Calculated properties

crystal; case; functional; remark; result
gas-phase dissociative electron attachment e⁻ + MeOH → OCH3⁻ + H; parent molecule: methanol; PBE0-D3(BJ)//ωB97X-D3(BJ); not checked against measurements; thermochemical threshold at 0 K 2.82 eV
Σ73 (981)[-111] symmetric tilt grain boundary in bcc W; -; PBEsol + SOC + Landauer transport; the same calculation in r2SCAN missed its lab check; "resistance-area product 0.876 fΩ m²; mean electron reflectivity 39.9 %; area-normalised Landauer conductance, G/A 0.4550 ×10¹⁵ S/m²"